When P substituting for S in CuAu-ordered CuInS2 [P-4m2] (1 in 16) is calculated with r²SCAN, the lattice constant a is 3.932 Å, the lattice constant c is 5.496 Å, the mean distance from the doped site to its 4 nearest neighbours is 2.351 Å and the change in volume per atom is 0.153 %.